DFT results

Task: estimate the DFT-PBEsol result for a thin film exposing the (10-11) face of Nb6Ni7 (about 8 Å thick, with Zr for the outermost Nb).
Answer: electronic density of states near the Fermi level (within about 0.2 eV) 1.142 states/eV per atom

Q: What does r2SCAN-L give for a 2D sheet of Ta5S8 in #12 (1 layer)?
A: The electronic density of states near the Fermi level (within about 0.2 eV) is 0.286 states/eV per atom.

Q: What does DFT (LDA) give for the (11-20) facet of YAgAl in #187 (11.4 Å film) (remark: doubtful: the cells may differ in a second way, such as a distortion that only some of them made, so their differences needn't come from the stated change)?
A: The electronic density of states near the Fermi level (within about 0.2 eV) is 0.777 states/eV per atom.

Q: What does r2SCAN+rVV10 give for Co4CuGa5 in #123?
A: The electronic density of states near the Fermi level (within about 0.2 eV) is 0.413 states/eV per atom, the DOS spin polarization near EF is 13.65 % and the largest single-site spin moment (m_max) is 0.704 μB.

Task: estimate the DFT-PBEsol result for the (311) facet of Ra2Si in #225 (9.7 Å film).
Answer: electronic density of states near the Fermi level (within about 0.2 eV) 0.851 states/eV per atom

Task: estimate the DFT-PBEsol result for MgScNi in #189.
Answer: electronic density of states near the Fermi level (within about 0.2 eV) 0.922 states/eV per atom

Task: estimate the DFT-PBEsol result for the (010) facet of Ti5Ge in #65 (6.4 Å film).
Answer: electronic density of states near the Fermi level (within about 0.2 eV) 1.996 states/eV per atom

Task: estimate the DFT (LDA) result for the (110) facet of Ni3AgAl4 in #123 (4.1 Å film) (remark: doubtful).
Answer: electronic density of states near the Fermi level (within about 0.2 eV) 0.483 states/eV per atom

Q: What does DFT-HSE06 give for a 2D sheet of TaCoTe5 in #63 (2 layers)?
A: The electronic density of states near the Fermi level (within about 0.2 eV) is 0.384 states/eV per atom.

Q: What does HSE12s give for the (11-20) facet of Pd8AuSn6 in #148 (7.8 Å film)?
A: The electronic density of states near the Fermi level (within about 0.2 eV) is 0.426 states/eV per atom.

Q: What does DFT-PBEsol give for the (001) facet of TaMoSi in #62 (8.0 Å film)?
A: The electronic density of states near the Fermi level (within about 0.2 eV) is 0.776 states/eV per atom.

Task: estimate the DFT-HSE06 result for the (101) facet of RhNi2Zn3 in #123 (8.3 Å film).
Answer: electronic density of states near the Fermi level (within about 0.2 eV) 0.328 states/eV per atom

Task: estimate the optB86b-vdW result for a thin film exposing the (10-10) face of Mg3Sc3Pd2Au (about 12 Å thick (on the ordered crystal's own axes), with In for the outermost Mg).
Answer: electronic density of states near the Fermi level (within about 0.2 eV) 0.825 states/eV per atom

Q: What does DFT-r2SCAN give for Ag2Zn2Sn in #127?
A: The electronic density of states near the Fermi level (within about 0.2 eV) is 0.277 states/eV per atom.

Task: estimate the HISS result for ZrTaC2 in #129.
Answer: electronic density of states near the Fermi level (within about 0.2 eV) 0.177 states/eV per atom

Task: estimate the DFT-HSE06 result for the (010) surface of Au4CuGa in Cmmm (10.9 Å film).
Answer: electronic density of states near the Fermi level (within about 0.2 eV) 0.280 states/eV per atom

Task: estimate the v2-sregTM result for Nb2WCN2 in #187.
Answer: electronic density of states near the Fermi level (within about 0.2 eV) 0.260 states/eV per atom

Q: What does DFT (LDA) give for the (0001) facet of NiSe in #176 (7.5 Å film)?
A: The electronic density of states near the Fermi level (within about 0.2 eV) is 0.811 states/eV per atom.

Q: What does HSE12s give for the (100) surface of HfAu5 in C2/m (17.6 Å film) (remark: doubtful)?
A: The electronic density of states near the Fermi level (within about 0.2 eV) is 0.340 states/eV per atom.

Q: What does r2SCAN+SOC give for the (110) facet of IrPdSi2 in #26 (9.0 Å film)?
A: The electronic density of states near the Fermi level (within about 0.2 eV) is 0.382 states/eV per atom.

Q: What does DFT-r2SCAN give for the (10-10) facet of Ni3Au2CuSn6 in #162 (18.3 Å film)?
A: The electronic density of states near the Fermi level (within about 0.2 eV) is 0.504 states/eV per atom.

Q: What does DFT-PBEsol give for the (010) surface of Ba6O5F in C2/m (11.6 Å film)?
A: The electronic density of states near the Fermi level (within about 0.2 eV) is 0.300 states/eV per atom.

Q: What does vdW-DF-C09 give for a thin film exposing the (10-10) face of Sc3RuPt2 (about 12 Å thick ({211} on the underlying cubic axes))?
A: The electronic density of states near the Fermi level (within about 0.2 eV) is 0.504 states/eV per atom.

Q: What does DFT-r2SCAN give for the (001) facet of ScNi8P2 in #12 (20.2 Å film)?
A: The electronic density of states near the Fermi level (within about 0.2 eV) is 0.673 states/eV per atom.